DFT results

1. IGZO [P2/m], Al substituting for Ga complexed with the F interstitial (Al(Ga)–F(i)), Ga and Zn ordered in rows, charge +2, spin 3/2, about C1 symmetry, nucleus: O with 1 Ga at 1.91 Å and 2 Zn at 2.04 Å, 5.87 Å from the atom with the most spin: DFT-HSE06 smallest-magnitude principal value of the ¹⁷O hyperfine tensor 18.9 MHz, ¹⁷O principal hyperfine coupling constant (middle by magnitude) 18.9 MHz, principal component of A(¹⁷O) with the largest absolute value -90.2 MHz, A_iso^core(¹⁷O) 31.4 MHz
2. gas-phase reaction ZrCp2Me2 + NH3 → ZrCp2Me(NH2) + CH4: ωB97M(2)//PBE0-D3(BJ) (remark: not checked against measurements; the barrier from the reactants' complex may be much higher) H_TS − ΣH(separated reactants) at 298 K, one step 70.0 kJ mol⁻¹
3. distorted form of the adsorbate-free c-TaN(100) surface, C atom (bonded to 3 H and Si, and to Ta of the surface) of intact adsorbed SiMe2(NMe2)2, coverage 0.65 per nm²: PBEsol ΔSCF on r2SCAN+rVV10 geometries (remark: its lab check passed, but had no case like this; the thin slab distorts; the surface is metastable, as it has a lower form; partly dissociated, with a bond stretched by over 18%; the slab is probably too thin, so it may be 0.4 eV off) C 1s BE (vs. E_F, one-point calibration to experiment) 285.21 eV
4. dried amorphous SiO2, with strained, exposed Si and 1.4 free OH per nm², MoO2Cl2 adsorbed on a full inhibitor layer of (dimethylamino)trimethylsilane (bound by SiMe3(NMe2) → SiC3H9* + C2H6N*; 0.7 per nm²), 1.45 nm² cell: r2SCAN+rVV10 (remark: one patch of a glass that a learned potential made; the slab has a lower form) closest O···H contact, O of the molecule to H of the surface 1.94 Å, precursor Mo height relative to the top of the undisturbed layer (highest heavy atom) -1.9 Å, net Bader charge on the adsorbed molecule -0.01 e
5. pristine p(2×2)-reconstructed Si(100) with buckled dimers, C atom (bonded to H, N and C; one of 2 alike) of intact adsorbed pyridine, coverage 0.85 per nm²: r2SCAN+rVV10 bonded C–H distance 1.08 Å, bonded C–N distance 1.35 Å, bond length d(C-C) 1.38 Å, vertical position with respect to the top non-H surface atom prior to adsorption 2.2 Å
6. the gas-phase dissociative ionization e⁻ + Ta(OH)3 → Ta(OH)2 + OH⁺ + 2 e⁻: CCSD(T)//ωB97X-D3(BJ) (remark: not checked against measurements; a ground state's spin is unsure) 0 K thermochemical limit for the reaction 18.20 eV
7. cation-codoped polar orthorhombic Hf0.5Zr0.5O2 containing La (6.25% of cation sites) and Ta (6.25% of cation sites), (001) film at 0% biaxial strain, one quasi-random Hf14Zr14La2Ta2O64 cell: DFT-r2SCAN (remark: not checked against measurements) mean strain-clamped static permittivity, electronic plus ionic 25.9, through-thickness static dielectric constant at fixed strain 27.0, ε_∞ (mean) 4.91, clamped static relative permittivity along a (long axis) 22.0, constant-strain static dielectric constant, b-axis component 28.7, ε_33^S (static, polar axis c) 27.0
8. Fe-substituted Pbca Hf0.5Zr0.5O2 (antipolar orthorhombic), Fe/(all cations) = 18.8%, compensating O vacancy site fraction = 4.69%, stress-free, one quasi-random Hf13Zr13Fe6O61 cell: r2SCAN+rVV10 average volume per cation 32.78 Å^3, net spin magnetization per simulation cell (FM initial moments) 30 Bohr magnetons
9. Cu(110) (clean surface), tetrakis(dimethylamido)hafnium adsorbed on a full inhibitor layer of butanethiol (bound by BuSH → C4H9S* + ½ H2; 5.6 per nm²), less one molecule per cell,, 1.08 nm² cell, gas at 10 Pa: transition-state theory on optB88-vdW//r2SCAN+rVV10 (remark: not checked against measurements; with estimated vibrations) log10(equilibrium coverage) of the molecularly adsorbed species at 250 °C, as a fraction of sites and with reactions neglected -6.2
10. SiH4 on m-HfO2(-111) bearing 2.3 singly coordinated OH, 2.3 bridging OH and 2.3 molecular H2O per nm², coverage 0.76 per nm², intact: rev-vdW-DF2//r2SCAN+rVV10 (remark: not checked against measurements) adsorbate binding energy E_b (more negative = stronger binding) -0.29 eV
11. Pt(111) (clean surface), reaction MoCp2H2 → MoH2(C5H5)* + C5H5* (MoCp2H2 = bis(cyclopentadienyl)dihydridomolybdenum), 1.07 nm² cell: RPBE//r2SCAN+rVV10 (remark: r2SCAN+rVV10 missed its lab check on barriers; a higher saddle may lie on the way; its electronic state is in doubt; the path was followed in a higher electronic state) transition-state energy referenced to the reactants at infinite separation -0.12 eV
12. a free-standing (100) film of 6 cation layers cut from antipolar orthorhombic (Pbca) Hf0.5Zr0.5O2, indexed on a 10.0 × 5.2 × 5.1 Å cell, Hf and Zr in alternate planes, with 2 × (O replaced by 2 F) on each face per 27 Å² cell: HSE06 on r2SCAN+rVV10 geometries (remark: not checked against measurements) surface formation energy (mean of both faces, relative to the crystal and free HF and H2O at 0 K) -1.00 J/m2, energy with respect to the bulk monoclinic (P21/c) phase and isolated HF and H2O molecules at 0 K -221.2 meV per cation, energy of the parent bulk crystal relative to the bulk monoclinic (P21/c) phase 55.4 meV per cation, reaction energy ΔE_r of the pristine film with HF, releasing H2O, per O replaced by 2 F (negative if favourable) -2.356 eV, absolute difference in E_vac between the top and bottom surfaces 0.00 eV, IP − IP_bare (each from the bulk valence band edge and averaged over both faces) 0.16 eV
13. neutral K atom interacting with a neutral Au atom in vacuum, lowest electronic state found, spin-unrestricted: scalar-relativistic r2SCAN difference between the numbers of majority- and minority-spin electrons at 2.2 Å 0.00, difference between the numbers of majority- and minority-spin electrons at 2.4 Å 0.00
14. alpha-Al2O3 [R-3c], Rh on Al's site, net spin 1 μB at charge -1 and 2 μB at charge -2: DD-r2SCAN trap level E_t − E_v (-1/-2) 6.98 eV, trap depth E_c − E_t (-1/-2) 3.17 eV
15. SiO2 on Si0.75Ge0.25(001) pseudomorphic to Si, Si dangling bond (backed by two Si and one Ge, a centre of the Pb family) near the interface, 0.9 Å into the Si0.75Ge0.25 from interface 1: TASK (remark: one site in one model; one charge is only metastable; the same calculation in HSE06 failed its lab check on Si and SiC) ε(+1/0) − E_VBM, Si0.75Ge0.25 -0.48 eV
16. subsurface interstitial Cl under the Ru(0001) surface, 1.7 Cl atoms/nm², most stable site 2.15 to 4.3 Å deep: rev-vdW-DF2 (remark: metastable, as a structure with a displaced host atom lies over 1 eV lower) height of Cl relative to the top atomic plane of the clean surface -3.24 Å, Cl–Ru nearest-neighbour distance 2.07 Å, partial charge on Cl from Bader analysis -0.44 e